{"formula": "Fe2Co3PdNi2", "sg": "Pmm2", "case": "+3.6% [001]/[010] shear strain", "xc": "DFT (PBE)", "average nearest-neighbor distance [Å]": 2.474, "smallest first-neighbour distance of cobalt [Å]": 2.440, "maximum distance from Co to its first-shell neighbors [Å]": 2.669}
{"formula": "AgCrS2", "sg": "P-3m1", "case": "on the lattice of NaCrS2", "xc": "DFT (PBEsol)", "average nearest-neighbor distance [Å]": 2.519, "avg. NN distance at the Ag site (6 neighbors) [Å]": 2.814}
{"formula": "MnFeNi6", "sg": "P4/mmm", "case": "(001)-plane biaxial strain: +1.5%, cell clamped out of plane", "xc": "DFT (PBE)", "average nearest-neighbor distance [Å]": 2.522, "smallest first-neighbour distance of nickel [Å]": 2.511, "maximum distance from Ni to its first-shell neighbors [Å]": 2.557}
{"formula": "MoHfTe4", "sg": "P-6m2", "case": "fixed MoReTe4 cell", "xc": "rev-vdW-DF2", "average nearest-neighbor distance [Å]": 2.789, "avg. NN distance at the Hf site (6 neighbors) [Å]": 2.843}